When K at the Sr position (KSr) in BaSrMgTaO<sub>6</sub> [F-43m, no. 216] (1 in 4) is calculated with HSE06, the substitution energy is 5.22 eV.

When TaW<sub>4</sub>Mo [P2<sub>1</sub>/m, no. 11] is calculated with EAM (force field) (remark: without LO-TO splitting), the ω<sub>max</sub>(Γ) is 244 1/cm.

We ran HSE06 on the Ba<sub>2</sub>GeO<sub>2</sub>S<sub>2</sub> (010) surface [P2<sub>1</sub>/m, no. 11] (9.2 Å film) and found that its surface energy is 0.44 J m⁻².

We ran HSE06 on a neutral Mg vacancy (VMg) (next to 8 Mg, 2 Sc and 2 Zr) in Mg<sub>3</sub>ScZr<sub>2</sub> [C2/m, no. 12] (36-atom cell) and found that its electronic density of states near the Fermi level (within about 0.4 eV) is 0.750 states/eV per atom.

Measurements on bulk Ti2InN (Cr2AlC type, P63/mmc) find a band gap of 0 eV (a metal, no gap). We ran r2SCAN+SOC on the Ti<sub>2</sub>InN MAX phase (10-10) surface (7.9 Å film) and found that its calculated E<sub>gap</sub> is 0.00 eV.

We ran PET-OMat-S (machine-learned potential) on CuAg3P4Se4 [Pm] and found that its aggregate shear-wave velocity V<sub>S</sub> is 1.784 km/s and its Θ<sub>D</sub> (elastic) is 211.8 K.

We ran rVV10 on Ca at the Ti position (CaTi) in 1T-TiSe<sub>2</sub> (1 in 9) and found that its substitution energy is 0.70 eV.

When Hf<sub>6</sub>Ni<sub>2</sub>CO [C2/m, no. 12] is calculated with r2SCAN, the average distance between C and its 6 nearest neighbours is 2.274 angstrom and the average distance between O and its 6 nearest neighbours is 2.293 angstrom.

When the (110) surface of Sc8C2O [C2/m] (5.6 Å film) is calculated with HSEsol, the electronic density of states near the Fermi level (within about 0.2 eV) is 0.699 states/eV per atom.

We ran r2SCAN on a neutral Sb vacancy (VSb) in a sheet of Sb<sub>2</sub>Te<sub>5</sub> (35-atom cell) and found that its work function Φ is 4.32 eV.

When Mg2Cd2S3Se [P4/mmm] is calculated with PBEsol, the length of lattice vector a is 5.372 angstrom, the unit-cell parameter c is 5.383 angstrom, the calculated density is 4.796 g/cm3, the mean NN distance is 2.686 angstrom and the average distance between Cd and its 6 nearest neighbours is 2.688 angstrom.

Measurements on BaTiO3 (P4mm) find a band gap of 3.1 eV (undoped, approximate). We ran HSE06 on Se substituting for Ti in BaTiO3 [Amm2] (1 in 6) (remark: doubtful: the cells may differ in a second way, such as a distortion that only some of them made, so their differences needn't come from the stated change) and found that its calculated widest gap in the density of states around E<sub>F</sub> is 4.346 eV and its calculated energy of the lowest unoccupied state relative to the highest occupied state is 4.346 eV.